Simulation summary

v2-sregTM predicts that a molybdenum substitutional on vanadium (Mo_V) in Zr2VCN2 in P3m1 (substituted fraction x = 1/4) has a near-Fermi-level density of states (DOS, window half-width ≈ 0.4 eV) of 0.431 states/eV per atom.

PET-OMat-S (machine-learned potential) predicts that ordered FeGe0.5Si0.5 in P4/mmm has a bulk modulus B of 206 GPa.

r²SCAN gives Zr2PdAu in P4/mmm a near-Fermi-level density of states (DOS, window half-width ≈ 0.4 eV) of 0.966 states/eV per atom.

PET-MAD-S 1.6 (machine-learned potential) predicts that the (010) face of Nb5V in C2/m (6.8 Å slab) has a surface energy of 2.19 J/m².

r²SCAN gives a neutral V vacancy in V2Mo2Al3 in R-3m (28-atom cell) a near-Fermi-level density of states (DOS, window half-width ≈ 0.4 eV) of 0.548 states/eV per atom.

GGA-PBEsol gives a (0001)-oriented film of TaNb2Co9 (thickness: approx. 12 Å, indexing: ordered cell, substitution: Al for outermost Co) a near-Fermi-level density of states (DOS, window half-width ≈ 0.2 eV) of 0.935 states/eV per atom, a spin polarisation near the Fermi level of -5.68 % and a maximum site-projected spin moment of 0.211 Bohr magnetons.

HSE predicts that the (0001) face of TaRu3 in R-3m (8.8 Å slab) has a calculated band gap E_g of 0.00 eV.

GGA-PBEsol predicts that Hg3S2Se in P3m1 has a bulk modulus B of 57 GPa.

rev-vdW-DF2 gives a 2D form of FeCoPI in Pmm2 (3 layers thick) a cleavage energy E_cl of 0.62 J/m².

GGA-PBEsol predicts that PdPt2F9 in P321 has a near-Fermi-level density of states (DOS, window half-width ≈ 0.4 eV) of 0.457 states/eV per atom.

WC gives Ag3Zn2F8 in C2/m a near-Fermi-level density of states (DOS, window half-width ≈ 0.4 eV) of 0.407 states/eV per atom.

HSE gives Cd substituting for Mn (4-fold site) in CuMn5S8 in I-4m2 (1 in 10) a near-Fermi-level density of states (DOS, window half-width ≈ 0.4 eV) of 0.276 states/eV per atom, a spin polarisation near the Fermi level of 98.99 %, a net magnetic moment of the simulation cell (spin only) of 25 Bohr magnetons and a maximum site-projected spin moment of 3.988 Bohr magnetons.